DFT results

Task: estimate the harmonic transition-state theory on rev-vdW-DF2 result for the reaction N2H4* → 2 NH2* on Ru(0001) precovered with 3.1 Me-amd per nm² (1.59 nm² cell, Me-amd: N,N'-dimethylacetamidinate) (remark: this method missed its lab check on clean surfaces' barriers).
Answer: 200 °C forward rate constant, log10(k/s⁻¹) 8.3, 300 °C forward rate constant, log10(k/s⁻¹) 9.1, 400 °C forward rate constant, log10(k/s⁻¹) 9.6 and log₁₀(k_−1/s⁻¹), reverse step, per site with θ = 1 for each reacting adsorbate, T = 300 °C -9.7

Q: What does RPBE//r2SCAN+rVV10 give for the reaction O(surface) + H2S(g) → S(surface) + H2O(g) on initially bare α-Al2O3(1-102), after replacing 0.8 O per nm² by S (lateral cell area of 1.22 nm²) (remark: not checked against measurements)?
A: The ΔEr averaged over coverage from 0 to this value is 0.61 eV.

Task: estimate the HSE06 hybrid DFT result for the Ir_Hf defect in m-hafnium(IV) oxide (charge 0, spin 1/2, about C1 symmetry, nucleus: Ir with 6 O at 1.94 to 2.13 Å, part of the defect and with the most spin) (remark: transition-metal guests' couplings missed their lab check; much of the isotropic part may be the PAW potential's error; the PAW potential made test molecules' isotropic parts too large; the orbital term is left out, and may be large; the isotropic part lacks core polarization; in a test radical the isotropic part was over 25% off the all-electron value).
Answer: isotropic hyperfine constant a_iso of iridium-193 -57.4 MHz

Q: What does HSE06 hybrid DFT give for the As_Si–As_Si pair in diamond cubic elemental silicon (space group Fd-3m, no. 227) (net magnetization 1 μB (q = +1), 0 μB (q = 0)) (remark: it has rearranged away from the named sites; the pair isn't bound at some charges)?
A: The ΔQ in the one-dimensional configuration coordinate diagram (+1/0) is 8.19 amu^½ Å and the largest atom displacement on changing charge state, +1/0 is 0.88 angstrom.

Q: What does HSE06 on r2SCAN+rVV10 geometries give for wz-GaN:Be,Hf with 4.17% Be and 4.17% Hf as percentages of all cation sites (stress-free, single Ga44Be2Hf2N48 special quasirandom structure, lowest-barrier path found without constraints for polarization reversal in 48 formula units) (remark: not checked against measurements)?
A: The energy barrier for polarization reversal is 104.7 meV per formula unit.

Task: estimate the PW6B95-D3(BJ)//ωB97X-D3(BJ) result for the product complex for the gas-phase ligand-exchange reaction GeH2(CH3)2 + Al(CH3)3 → GeH(CH3)3 + AlH(CH3)2 (spin singlet) (remark: not checked against measurements).
Answer: enthalpy at 298 K with respect to the infinitely separated reactants -22.2 kJ/mol

Task: estimate the rev-vdW-DF2 on r2SCAN+rVV10 geometries result for one N2 molecule in Y2Si2O7 (amorphous) (lowest-energy interstitial site of one cell, centre 2.23 Å from the nearest pristine host atom, shortest contact with the host N···O 2.57 Å) (remark: not checked against measurements; a learned potential made the glass; bonds of the glass change).
Answer: insertion energy (from the gas phase, negative when bound) 0.38 eV

Q: What does PBE0-D3(BJ)/SMD//B3LYP-D4 give for the SiF3-CF3 cluster (modelling a low-k film, as deposited or after a plasma) undergoing Si-C bond cleavage by HF2⁻ in water (3 additional explicit H₂O, etchant at 1 mol L⁻¹, associative reaction path) (remark: this method missed its lab check)?
A: The G_rel of the 1st intermediate (adduct, T = 25 °C, referenced to separated reactants) is -63.9 kJ/mol, the TS2 free energy at 25 °C referenced to infinitely separated reactants (Si-F bond forming, 2 H transfers) is -51.3 kJ/mol, the Gibbs free energy change from the separated reactants to the second intermediate, an adduct, at 25 °C is -84.0 kJ/mol, the Gibbs energy of the third transition state relative to the separated reactants (Si-C breaks and 2 H transfers, 25 °C) is 26.6 kJ/mol and the Gibbs energy ΔG of the post-reactive complex relative to the reactants at infinite separation (25 °C) is -187.2 kJ/mol.